Simulation summary

We ran PET-MAD-S 1.6 (machine-learned potential) on InGa6YN8 [P-42m] and found that its G_Hill is 77.63 GPa, its Young's modulus (Voigt–Reuss–Hill average) is 201.7 GPa, its elastic constant C11 is 231.0 GPa, its elastic constant C12 is 135.5 GPa, its elastic constant C13 is 135.0 GPa and its elastic constant C33 is 231.1 GPa. We ran PET-MAD-S 1.6 (machine-learned potential) on rhombohedral LuIn2GaO6 [R3, No. 146] and found that its G_Hill is 70.92 GPa, its Young's modulus (Voigt–Reuss–Hill average) is 187.7 GPa, its elastic constant C11 is 307.0 GPa, its elastic constant C12 is 160.2 GPa, its elastic constant C13 is 113.8 GPa and its elastic constant C33 is 235.5 GPa. When hexagonal RhPtCu6 [P-6m2, No. 187] is calculated with MACE-MPA-0 (machine-learned potential), the G_Hill is 47.53 GPa, the Young's modulus (Voigt–Reuss–Hill average) is 129.2 GPa, the elastic constant C11 is 222.7 GPa, the elastic constant C12 is 139.9 GPa, the elastic constant C13 is 96.28 GPa and the elastic constant C33 is 262.9 GPa. We ran PET-MAD-S 1.6 (machine-learned potential) on orthorhombic Pt4Pd2Si3 [Amm2, No. 38] and found that its G_Hill is 34.26 GPa and its Young's modulus (Voigt–Reuss–Hill average) is 95.77 GPa. When IrAl2 [P4/mmm] is calculated with MACE-MPA-0 (machine-learned potential), the G_Hill is 75.35 GPa, the Young's modulus (Voigt–Reuss–Hill average) is 195.7 GPa, the elastic constant C11 is 308.2 GPa, the elastic constant C12 is 71.91 GPa, the elastic constant C13 is 79.69 GPa and the elastic constant C33 is 389.0 GPa. When rocksalt yttrium antimonide [Fm-3m, No. 225] is calculated with MACE-MPA-0 (machine-learned potential), the G_Hill is 35.42 GPa, the Young's modulus (Voigt–Reuss–Hill average) is 88.38 GPa, the elastic constant C11 is 138.9 GPa, the elastic constant C12 is 18.10 GPa, the elastic constant C44 is 24.39 GPa and the Poisson's ratio (Voigt–Reuss–Hill average) is 0.248. We ran PET-OMat-S (machine-learned potential) on orthorhombic Co3Ni3Cu2 [Pmm2, No. 25] and found that its G_Hill is 77.65 GPa, its Young's modulus (Voigt–Reuss–Hill average) is 203.9 GPa, its Poisson's ratio (Voigt–Reuss–Hill average) is 0.313, its longitudinal sound speed in the polycrystalline material is 5.627 km s⁻¹, its transverse elastic wave velocity in the polycrystal is 2.937 km s⁻¹ and its θ_D from elastic constants is 439.0 K. When trigonal Zn2STe [P3m1, No. 156] is calculated with PBEsol, the G_Hill is 26.88 GPa, the Young's modulus (Voigt–Reuss–Hill average) is 70.18 GPa, the elastic constant C11 is 97.06 GPa, the elastic constant C12 is 42.97 GPa and the elastic constant C13 is 34.87 GPa.